DFT results

Bi2N [No. 166] was studied in r²SCAN+D3(BJ), where its frequency of the lowest Γ-point optical mode (negative values denote imaginary frequencies) equals -169.7 cm^-1.

alpha-Sr2VO4 [No. 139] (+0.8% (100) biaxial strain) was studied in GGA-PBEsol, where its frequency of the lowest Γ-point optical mode (negative values denote imaginary frequencies) equals 120.8 cm^-1.

Within PET-OMAD-S+D3(BJ) (machine-learned potential), TiOsIrAl [No. 216] is found to have a frequency of the lowest Γ-point optical mode (negative values denote imaginary frequencies) of 190.9 cm^-1.

Within HSEsol, PtCoSi [No. 216] is found to have a frequency of the lowest Γ-point optical mode (negative values denote imaginary frequencies) of 257.6 cm^-1.

Within GGA-PBEsol, Y3ScO6 [No. 148] (+1% axial strain in the [11-20] direction) is found to have a frequency of the lowest Γ-point optical mode (negative values denote imaginary frequencies) of 104.0 cm^-1, a mean high-frequency relative permittivity of 4.196 and a long-wavelength index of refraction (isotropic average) of 2.048.

perovskite Ti3AlC (+2.4% biaxial strain in (001), no Poisson relaxation) was studied in r2SCAN meta-GGA, where its frequency of the lowest Γ-point optical mode (negative values denote imaginary frequencies) equals 203.1 cm^-1.

Within r2SCAN meta-GGA, MgCdSn2Bi4 [No. 82] is found to have a frequency of the lowest Γ-point optical mode (negative values denote imaginary frequencies) of 21.95 cm^-1.

Within HSE12s, rutile vanadium dioxide [No. 136] (at a pressure of 2.5 GPa) is found to have a frequency of the lowest Γ-point optical mode (negative values denote imaginary frequencies) of -107.8 cm^-1.